Computed values

At the r2SCAN level, Co$_7$AgNi$_2$ (space group P3m1) shows a crystallographic density D$_x$ of 9.273 g/cm^3, an average distance from each atom to its closest neighbor of 2.441 angstrom, a lattice parameter a of 2.530 angstrom, a c lattice constant of 20.61 angstrom and a ⟨d⟩ from the Ag site to its 12 NNs of 2.668 angstrom.

According to MACE-MPA-0 (machine-learned potential), TlRbLi$_2$Te$_2$ (space group P4mm) has an enthalpy of formation of -0.9 eV per atom.

At the WC level, HfSn$_2$ (space group Cmcm) ([001]–[010] shear strain: +3%) shows a near-Fermi-level density of states (DOS, window half-width ≈ 0.2 eV) of 0.383 states/eV per atom.

According to optPBE-vdW, a sheet of Hf4ZrSe10 (+3% biaxial strain in its plane) has an ionization potential (IP) of 6.1 eV.

At the MACE-MPA-0 (machine-learned potential) level, Ti$_2$Ag (space group I4/mmm) (-0.75% [001] uniaxial strain) shows a ΔE vs. the undeformed cell of 0.249 meV/atom and a σ (uniaxial, tension positive) of -0.617 GPa.

According to r2SCAN, Pd2Si (space group P-62m) has a lattice parameter a of 6.471 angstrom, a c lattice constant of 3.501 angstrom, a crystallographic density D$_x$ of 9.454 g/cm^3, an average distance from each atom to its closest neighbor of 2.461 angstrom, a shortest Si nearest-neighbour distance of 2.411 angstrom and a longest Si–X distance (X = first-shell neighbor) of 2.651 angstrom. In experiments on it, a = 6.493 Å (Fe2P type) and the density is 9.59 g/cm³.

At the MACE-MPA-0 (machine-learned potential) level, TlLuTe$_2$ (space group P6$_3$/mmc) shows a shear modulus (VRH average) of 16.06 GPa, a Young's modulus (Voigt–Reuss–Hill average) of 40.54 GPa, a single-crystal elastic constant C11 of 49.04 GPa, a single-crystal elastic constant C12 of 16.47 GPa, a single-crystal elastic constant C13 of 19.11 GPa and a single-crystal elastic constant C33 of 48.52 GPa.

According to SevenNet-0 (machine-learned potential), La$_2$Pd$_4$Al$_3$Si (space group P$\bar{4}$m2) has a bulk modulus B of 97 GPa.

According to HSE12, La$_2$Si$_2$O$_7$ (space group C2/m) has a conduction-band effective mass of 0.58 m_0.

According to MS-PBEl, C$_6$H$_{11}$NO$_5$ (space group P1) (+1.5% [010] uniaxial strain) has a theoretical direct band gap of 5.506 eV.

At the MACE-MPA-0 (machine-learned potential) level, In$_4$AlN$_4$As (space group I$\bar{4}$m2) shows a frequency of the lowest Γ-point optical mode (negative values denote imaginary frequencies) of 35.15 cm-1.

According to HSE06@PBE, NaTaO$_3$ (space group Fd$\bar{3}$m) has a theoretical direct band gap of 4.623 eV. Experiment gives NaTaO3 (orthorhombic, Pnma) a band gap of 4.1 eV (direct).